DFT-HSE06 predicts that Be11SnSe12 (space group P-31m) has an energy of formation of -0.31 eV/atom.

rev-vdW-DF2 gives CoScTe (space group F-43m) a density of 7.04 g/cm³ and an energy above competing phases of 26 meV/atom.